Relaxed structures from a DFT study of Zn on W's site at the 1/2⟨111⟩ edge dislocation in W (Im-3m)

They can include metastable forms and reference structures, such as a clean host or a free molecule. Learned potentials proposed many of the starting structures, and made any amorphous part.

The defect in the dipole's cell (W608Zn), relaxed in PBEsol with the first 428 atoms held:
609
Lattice="39.8148 0 0 0.4843 31.2347 -2.5757 0 0 7.7272" pbc="T T T"
W 0.711 15.689 -1.291
W 3.355 15.82 -1.294
W 6.01 15.929 -1.294
W 14.012 15.882 -1.284
W 8.679 15.984 -1.291
W 11.351 15.967 -1.287
W 27.293 19.743 -1.307
W 29.903 19.706 -1.28
W 32.508 19.807 -1.268
W 24.691 19.888 -1.308
W 22.074 20.048 -1.298
W 35.114 19.969 -1.275
W 37.748 20.111 -1.284
W 0.592 20.234 -1.29
W 19.429 20.182 -1.291
W 3.272 20.339 -1.292
W 16.762 20.297 -1.286
W 5.967 20.417 -1.292
W 11.377 20.444 -1.288
W 14.076 20.389 -1.286
W 8.672 20.455 -1.29
W 28.317 24.322 -1.302
W 25.301 24.433 -1.316
W 34.634 24.493 -1.264
W 22.467 24.559 -1.307
W 37.432 24.606 -1.277
W 0.388 24.712 -1.285
W 19.688 24.675 -1.297
W 3.152 24.807 -1.289
W 16.925 24.777 -1.291
W 5.909 24.88 -1.291
W 8.663 24.918 -1.29
W 11.415 24.911 -1.289
W 14.168 24.861 -1.289
W 28.538 28.661 -1.29
W 31.413 28.692 -1.287
W 25.661 28.755 -1.287
W 34.294 28.822 -1.287
W 22.781 28.905 -1.29
W 19.92 29.047 -1.291
W 37.164 28.962 -1.287
W 40.011 29.091 -1.287
W 3.028 29.21 -1.289
W 17.08 29.177 -1.29
W 5.849 29.31 -1.29
W 14.257 29.289 -1.29
W 8.653 29.368 -1.291
W 11.45 29.361 -1.29
W 31.744 24.36 -1.244
W 5.374 9.097 -0.057
W 7.901 9.272 -0.063
W 26.541 22.045 -0.076
W 0.574 0.068 -0.001
W 17.627 0.074 -0.002
W 3.426 0.197 -0.001
W 14.772 0.211 -0.003
W 6.273 0.311 -0.003
W 11.928 0.324 0
W 9.102 0.365 -0.002
W 34.573 4.195 0
W 37.372 4.295 -0.003
W 0.37 4.408 -0.006
W 3.21 4.536 -0.01
W 6.105 4.687 -0.01
W 12.079 4.715 -0.001
W 9.093 4.819 0
W 37.193 8.722 -0.002
W 39.901 8.827 -0.008
W 2.76 8.949 -0.023
W 10.375 9.293 0.041
W 37.052 13.234 0.002
W 39.701 13.363 0
W 2.523 13.502 -0.004
W 5.157 13.643 -0.005
W 7.801 13.742 -0.004
W 13.098 13.666 0.002
W 10.452 13.753 0
W 31.679 17.526 0.002
W 34.318 17.644 0.003
W 36.952 17.787 0.001
W 18.472 17.949 0.001
W 39.592 17.923 -0.003
W 2.43 18.047 -0.005
W 5.097 18.148 -0.005
W 15.82 18.071 0.002
W 7.779 18.21 -0.003
W 10.468 18.217 0
W 13.151 18.166 0.002
W 29.042 21.943 -0.008
W 23.981 22.227 -0.038
W 34.084 22.199 0.041
W 36.724 22.337 0.015
W 21.334 22.366 -0.014
W 18.644 22.481 -0.005
W 39.41 22.452 0.003
W 2.308 22.552 -0.002
W 5.031 22.632 -0.004
W 15.933 22.578 -0.001
W 7.758 22.681 -0.003
W 10.486 22.687 -0.001
W 13.212 22.651 0
W 27.516 26.477 0.012
W 30.499 26.459 -0.01
W 24.566 26.638 -0.007
W 33.462 26.607 0.008
W 21.699 26.785 -0.009
W 36.336 26.751 0.008
W 18.875 26.91 -0.005
W 39.164 26.873 0.003
W 2.158 26.983 0
W 16.072 27.02 -0.002
W 4.952 27.076 -0.002
W 7.733 27.134 -0.003
W 10.508 27.145 -0.002
W 13.285 27.104 -0.001
W 33.269 30.965 0
W 36.119 31.087 -0.002
W 38.972 31.217 -0.001
W 12.895 9.13 0.063
W 31.534 22.019 0.076
W 7.845 6.914 1.249
W 33.685 1.962 1.288
W 36.509 2.071 1.286
W 39.346 2.193 1.285
W 2.385 2.325 1.284
W 13.895 2.44 1.286
W 5.261 2.468 1.286
W 8.141 2.579 1.282
W 11.014 2.568 1.288
W 36.365 6.465 1.286
W 39.13 6.564 1.281
W 2.091 6.674 1.271
W 4.908 6.789 1.259
W 11.331 6.902 1.325
W 36.219 10.936 1.29
W 38.894 11.047 1.287
W 1.731 11.175 1.279
W 4.355 11.326 1.27
W 6.958 11.479 1.267
W 9.565 11.543 1.288
W 12.173 11.461 1.306
W 33.473 15.345 1.292
W 36.124 15.464 1.291
W 38.766 15.598 1.287
W 1.592 15.734 1.284
W 14.896 15.844 1.292
W 4.239 15.86 1.281
W 12.24 15.945 1.29
W 6.899 15.955 1.283
W 9.57 15.986 1.287
W 28.16 19.714 1.275
W 30.771 19.728 1.302
W 25.556 19.831 1.266
W 33.374 19.86 1.307
W 22.949 19.998 1.275
W 35.988 20.02 1.298
W 20.313 20.139 1.283
W 38.631 20.154 1.289
W 1.483 20.271 1.284
W 17.653 20.261 1.288
W 4.169 20.369 1.283
W 6.868 20.435 1.285
W 12.278 20.431 1.289
W 14.973 20.361 1.29
W 9.574 20.457 1.287
W 29.625 24.324 1.299
W 26.275 24.381 1.25
W 32.724 24.407 1.321
W 23.402 24.52 1.266
W 35.573 24.531 1.308
W 20.612 24.637 1.277
W 38.357 24.643 1.295
W 1.309 24.746 1.289
W 17.845 24.745 1.283
W 4.072 24.835 1.286
W 15.086 24.836 1.286
W 6.828 24.898 1.285
W 9.58 24.921 1.286
W 12.332 24.899 1.287
W 26.622 28.713 1.289
W 29.496 28.659 1.29
W 32.372 28.73 1.287
W 23.739 28.855 1.287
W 35.253 28.87 1.289
W 20.871 29.001 1.285
W 38.115 29.006 1.289
W 1.141 29.131 1.288
W 18.025 29.135 1.285
W 3.97 29.246 1.286
W 6.786 29.336 1.285
W 12.383 29.343 1.285
W 15.196 29.255 1.286
W 9.586 29.374 1.285
W 3.644 8.994 2.544
W 6.228 9.16 2.504
W 8.746 9.3 2.54
W 27.375 21.99 2.507
W 24.843 22.174 2.525
W 1.525 0.112 2.575
W 4.377 0.238 2.574
W 15.724 0.166 2.573
W 7.218 0.338 2.571
W 12.874 0.291 2.574
W 10.042 0.362 2.574
W 35.505 4.226 2.575
W 38.308 4.331 2.572
W 1.313 4.449 2.568
W 4.167 4.583 2.566
W 7.089 4.737 2.574
W 13.058 4.661 2.581
W 10.076 4.81 2.566
W 38.098 8.755 2.572
W 0.982 8.865 2.564
W 11.222 9.255 2.642
W 35.28 13.158 2.579
W 37.936 13.276 2.577
W 0.766 13.408 2.574
W 3.401 13.55 2.571
W 13.976 13.623 2.578
W 6.037 13.683 2.571
W 11.336 13.732 2.577
W 8.685 13.758 2.573
W 32.56 17.559 2.578
W 35.196 17.692 2.578
W 37.831 17.834 2.575
W 0.66 17.966 2.572
W 16.705 18.033 2.577
W 3.317 18.084 2.57
W 14.043 18.138 2.578
W 5.99 18.174 2.571
W 8.675 18.219 2.573
W 11.364 18.205 2.576
W 29.852 21.943 2.608
W 32.369 22.081 2.645
W 34.953 22.248 2.605
W 22.222 22.323 2.556
W 19.544 22.444 2.569
W 37.614 22.377 2.585
W 0.498 22.487 2.577
W 16.838 22.548 2.574
W 3.215 22.581 2.572
W 14.12 22.63 2.576
W 5.939 22.653 2.572
W 8.667 22.688 2.573
W 11.395 22.68 2.575
W 28.518 26.434 2.583
W 31.505 26.505 2.575
W 25.536 26.583 2.568
W 22.649 26.739 2.566
W 34.427 26.659 2.583
W 37.282 26.793 2.581
W 19.814 26.871 2.57
W 40.102 26.911 2.577
W 3.09 27.016 2.574
W 17.005 26.986 2.572
W 5.88 27.1 2.573
W 8.658 27.144 2.573
W 11.433 27.137 2.574
W 14.212 27.08 2.574
W 31.377 30.904 2.578
W 34.218 31.004 2.575
W 37.07 31.13 2.574
W 3.022 6.712 3.841
W 5.87 6.835 3.829
W 5.223 11.382 3.842
W 7.826 11.514 3.846
W 26.424 19.783 3.842
W 23.821 19.945 3.847
W 27.263 24.342 3.824
W 24.346 24.479 3.839
W 21.538 24.598 3.849
W 34.625 1.996 3.863
W 37.454 2.111 3.861
W 0.48 2.236 3.86
W 3.342 2.372 3.86
W 14.856 2.39 3.862
W 6.223 2.512 3.862
W 11.973 2.532 3.86
W 9.099 2.584 3.859
W 37.286 6.497 3.86
W 0.238 6.599 3.854
W 8.96 6.919 3.85
W 12.319 6.864 3.899
W 37.113 10.971 3.865
W 39.78 11.088 3.86
W 2.609 11.222 3.852
W 13.041 11.413 3.883
W 10.437 11.53 3.874
W 34.358 15.382 3.868
W 37.005 15.508 3.865
W 39.646 15.643 3.862
W 2.473 15.778 3.858
W 15.778 15.802 3.867
W 5.124 15.897 3.857
W 13.127 15.916 3.867
W 7.788 15.974 3.86
W 10.46 15.981 3.864
W 29.031 19.7 3.86
W 31.639 19.763 3.882
W 34.242 19.916 3.879
W 21.195 20.095 3.856
W 36.866 20.067 3.87
W 18.542 20.222 3.863
W 39.518 20.195 3.863
W 2.377 20.306 3.859
W 15.868 20.331 3.865
W 5.068 20.395 3.859
W 7.77 20.447 3.861
W 13.178 20.412 3.865
W 10.476 20.453 3.863
W 30.748 24.329 3.899
W 33.686 24.453 3.89
W 36.505 24.568 3.879
W 18.767 24.71 3.857
W 39.28 24.678 3.868
W 2.231 24.778 3.863
W 16.005 24.808 3.861
W 4.99 24.859 3.861
W 7.746 24.911 3.861
W 10.498 24.919 3.862
W 13.25 24.882 3.862
W 27.58 28.676 3.862
W 30.454 28.664 3.868
W 24.7 28.804 3.863
W 33.333 28.774 3.864
W 36.209 28.917 3.865
W 21.824 28.954 3.861
W 39.063 29.049 3.864
W 18.971 29.092 3.86
W 2.086 29.171 3.863
W 16.137 29.217 3.861
W 4.91 29.28 3.861
W 13.319 29.319 3.861
W 7.72 29.356 3.861
W 10.518 29.371 3.861
W 16.676 0.12 5.149
W 5.325 0.277 5.149
W 13.822 0.253 5.149
W 8.161 0.356 5.148
W 36.438 4.259 5.149
W 39.246 4.369 5.146
W 2.259 4.491 5.142
W 5.133 4.634 5.141
W 11.078 4.768 5.137
W 39.001 8.79 5.146
W 1.873 8.905 5.135
W 4.513 9.043 5.108
W 7.064 9.223 5.073
W 1.645 13.455 5.149
W 4.278 13.598 5.146
W 6.918 13.717 5.147
W 38.711 17.879 5.149
W 1.544 18.008 5.147
W 4.206 18.118 5.146
W 6.884 18.195 5.147
W 28.222 21.951 5.107
W 25.703 22.115 5.086
W 23.107 22.277 5.124
W 20.442 22.406 5.141
W 17.742 22.515 5.148
W 4.122 22.608 5.147
W 6.848 22.669 5.148
W 29.501 26.424 5.149
W 23.604 26.691 5.143
W 20.755 26.829 5.144
W 17.939 26.949 5.147
W 6.806 27.119 5.148
W 9.583 27.148 5.149
W 15.141 27.052 5.149
W 39.438 0.025 5.15
W 2.475 0.155 5.151
W 10.984 0.347 5.151
W 14.028 4.606 5.156
W 8.095 4.783 5.159
W 36.287 8.69 5.151
W 12.057 9.2 5.225
W 9.556 9.3 5.156
W 36.167 13.195 5.154
W 38.819 13.319 5.152
W 12.218 13.703 5.154
W 9.568 13.762 5.15
W 33.439 17.599 5.154
W 36.074 17.739 5.153
W 17.589 17.992 5.153
W 14.932 18.106 5.154
W 9.572 18.221 5.15
W 12.259 18.189 5.153
W 30.696 21.97 5.212
W 33.223 22.145 5.207
W 35.836 22.293 5.172
W 38.511 22.415 5.157
W 1.403 22.52 5.151
W 15.027 22.606 5.151
W 9.577 22.69 5.15
W 12.304 22.668 5.151
W 26.515 26.529 5.15
W 32.489 26.555 5.159
W 35.384 26.706 5.16
W 38.225 26.834 5.155
W 1.223 26.947 5.152
W 4.022 27.047 5.15
W 12.358 27.123 5.15
W 32.322 30.931 5.152
W 35.168 31.045 5.15
W 38.021 31.173 5.15
W 35.567 2.032 6.438
W 38.399 2.151 6.436
W 1.431 2.28 6.436
W 4.301 2.42 6.437
W 12.933 2.49 6.436
W 7.182 2.55 6.436
W 10.057 2.582 6.439
W 35.444 6.435 6.438
W 38.208 6.53 6.435
W 1.163 6.636 6.426
W 3.961 6.749 6.413
W 6.849 6.882 6.393
W 35.324 10.903 6.442
W 38.005 11.008 6.439
W 0.849 11.131 6.433
W 3.483 11.273 6.424
W 6.089 11.435 6.417
W 8.694 11.537 6.429
W 35.241 15.422 6.443
W 37.886 15.553 6.44
W 13.293 6.811 6.466
W 10.273 6.922 6.451
W 11.304 11.501 6.455
W 19.298 15.621 -1.288
W 16.659 15.758 -1.285
W 26.237 4.123 0
W 29.01 4.098 0.001
W 31.787 4.124 0.001
W 23.452 4.193 -0.002
W 20.666 4.302 0.004
W 17.841 4.415 0.004
W 14.993 4.554 0.006
W 23.562 8.639 -0.017
W 26.272 8.576 0.027
W 29.017 8.553 -0.005
W 31.745 8.574 0.004
W 34.473 8.634 0.001
W 20.862 8.728 -0.006
W 18.159 8.838 0.009
W 15.491 8.967 0.025
W 29.021 13.019 0
W 31.711 13.047 0.002
W 23.661 13.137 -0.007
W 26.336 13.052 -0.004
W 34.389 13.124 0.003
W 21.013 13.245 -0.002
W 18.365 13.384 -0.002
W 15.732 13.527 0.003
W 26.379 17.539 -0.005
W 29.029 17.481 -0.001
W 23.743 17.666 -0.005
W 21.111 17.812 -0.002
W 27.61 30.897 -0.001
W 30.434 30.887 0.002
W 24.773 30.992 0.001
W 21.92 31.125 0.001
W 25.276 1.929 1.289
W 28.076 1.874 1.287
W 30.875 1.888 1.287
W 22.458 2.028 1.29
W 19.624 2.154 1.29
W 16.771 2.291 1.288
W 25.354 6.345 1.276
W 28.097 6.327 1.288
W 30.847 6.334 1.289
W 33.605 6.383 1.288
W 19.83 6.531 1.291
W 22.615 6.461 1.303
W 17.062 6.648 1.301
W 14.25 6.764 1.31
W 25.423 10.848 1.272
W 28.117 10.787 1.286
W 30.822 10.794 1.289
W 33.528 10.847 1.29
W 22.744 10.889 1.295
W 20.055 11.025 1.285
W 17.403 11.147 1.294
W 14.776 11.3 1.302
W 25.469 15.324 1.282
W 28.134 15.259 1.284
W 30.807 15.268 1.289
W 22.818 15.441 1.283
W 20.177 15.575 1.286
W 17.54 15.713 1.29
W 18.581 0.029 2.574
W 27.165 4.105 2.579
W 29.935 4.1 2.577
W 32.714 4.143 2.576
W 24.385 4.165 2.576
W 21.59 4.258 2.575
W 18.785 4.375 2.579
W 15.948 4.505 2.583
Zn 24.479 8.613 2.578
W 27.222 8.562 2.578
W 29.925 8.555 2.579
W 32.657 8.59 2.577
W 21.739 8.697 2.572
W 35.379 8.661 2.577
W 19.056 8.799 2.578
W 16.375 8.921 2.594
W 13.755 9.071 2.624
W 27.232 13.039 2.576
W 29.918 13.022 2.577
W 24.552 13.105 2.57
W 32.605 13.067 2.578
W 21.89 13.214 2.569
W 19.245 13.337 2.573
W 16.609 13.478 2.577
W 27.26 17.51 2.572
W 29.911 17.483 2.576
W 24.62 17.619 2.571
W 21.989 17.764 2.573
W 19.353 17.904 2.576
W 28.552 30.882 2.577
W 25.72 30.953 2.575
W 22.871 31.078 2.577
W 20.015 31.216 2.575
W 26.297 10.787 3.847
W 26.212 1.901 3.864
W 29.01 1.87 3.864
W 31.809 1.907 3.864
W 23.4 1.994 3.865
W 20.573 2.112 3.866
W 17.725 2.244 3.865
W 29.016 6.319 3.866
W 31.766 6.347 3.864
W 23.505 6.392 3.877
W 26.245 6.368 3.851
W 34.523 6.407 3.864
W 20.753 6.502 3.868
W 17.989 6.608 3.873
W 15.193 6.724 3.884
W 29.02 10.789 3.865
W 31.725 10.806 3.864
W 23.616 10.9 3.869
W 34.426 10.874 3.867
W 20.945 10.982 3.862
W 18.287 11.102 3.866
W 15.649 11.246 3.875
W 26.356 15.297 3.859
W 29.026 15.255 3.862
W 31.697 15.287 3.866
W 23.701 15.397 3.858
W 21.059 15.528 3.862
W 18.419 15.667 3.865
W 22.684 8.666 5.122
W 28.12 13.019 5.148
W 25.447 13.076 5.15
W 22.777 13.171 5.147
W 20.127 13.292 5.148
W 28.144 17.489 5.149
W 25.498 17.577 5.147
W 22.866 17.715 5.148
W 26.666 30.921 5.15
W 25.315 4.14 5.155
W 28.08 4.105 5.15
W 30.862 4.108 5.154
W 22.525 4.227 5.153
W 33.642 4.167 5.152
W 19.724 4.336 5.154
W 16.898 4.46 5.158
W 25.392 8.591 5.166
W 28.103 8.555 5.159
W 30.834 8.562 5.151
W 33.564 8.61 5.155
W 19.955 8.763 5.159
W 17.266 8.878 5.161
W 14.617 9.016 5.189
W 30.815 13.032 5.154
W 33.498 13.093 5.154
W 17.487 13.43 5.151
W 14.855 13.576 5.155
W 30.796 17.499 5.153
W 20.232 17.859 5.151
W 29.494 30.877 5.152
W 23.824 31.034 5.153
W 20.968 31.171 5.151
W 27.146 1.882 6.439
W 29.941 1.876 6.439
W 32.746 1.932 6.44
W 24.339 1.959 6.44
W 21.514 2.067 6.441
W 18.677 2.198 6.442
W 15.814 2.339 6.439
W 27.184 6.332 6.437
W 29.93 6.325 6.44
W 24.429 6.383 6.441
W 32.685 6.363 6.441
W 21.67 6.468 6.444
W 18.91 6.57 6.447
W 27.219 10.798 6.435
W 29.921 10.787 6.439
W 32.627 10.824 6.442
W 21.833 10.948 6.438
W 24.519 10.854 6.435
W 19.17 11.061 6.44
W 16.525 11.195 6.447
W 27.246 15.277 6.435
W 29.916 15.257 6.439
W 32.586 15.313 6.443
W 24.584 15.358 6.433
W 21.937 15.485 6.435
W 16.131 6.686 6.456
W 13.907 11.356 6.457
